Crystal & Space group & Method & Mean atoms-in-molecules (AIM) basin volume for Rb [Å³] & Mean atoms-in-molecules (AIM) basin volume for Ce [Å³] & Mean atoms-in-molecules (AIM) basin volume for Te [Å³] \\
\hline
Rb2CeTe3 & C2/m & r2SCAN+rVV10 & 30.1 & 22.0 & 53.6 \\